Computed values

## tetragonal AgMgVO₄ [I4̄]
HSE06 hybrid DFT results
calculated energy gap: 4.1 eV

## rhombohedral Y₆ReO₁₂ [R3̄]
r2SCAN meta-GGA results
calculated energy gap: 0.5 eV

## Ho(NO3)3 [P21/c]
HSE06 hybrid DFT results
remark: 4f levels left out
calculated energy gap: 5.3 eV

## AcCI [C2/m]
HSE06 hybrid DFT results
calculated energy gap: 0.0 eV